Calculated properties

1T-VS2 (space group P-3m1), Ta substituting for V, 1 in 9 by DFT (LDA) → near-Fermi-level density of states (DOS, window half-width ≈ 0.4 eV) 0.680 states/eV per atom, DOS spin polarization near E_F 10.05 %, total spin moment per cell 4.629 Bohr magnetons, largest single-site spin moment (m_max) 0.610 Bohr magnetons
In2GaP2As (space group Cm), neutral In vacancy (site 3 of 4), 36-atom cell by DFT-HSE06 → calculated largest energy gap near the Fermi level 1.073 eV, calculated E_gap (HOMO-LUMO) 0.000 eV
A15 Ta3Au (space group Pm-3n), Pt substituting for Ta, 1 in 24 by r2SCAN+rVV10 → near-Fermi-level density of states (DOS, window half-width ≈ 0.4 eV) 0.924 states/eV per atom
tetragonal Ti₃CoPd₂ (space group P4/mmm), neutral Pd-site vacancy (VPd), calculated in a cell of 24 atoms by DFT-PBEsol → near-Fermi-level density of states (DOS, window half-width ≈ 0.4 eV) 1.267 states/eV per atom, DOS spin polarization near E_F 3.06 %, largest single-site spin moment (m_max) 0.341 Bohr magnetons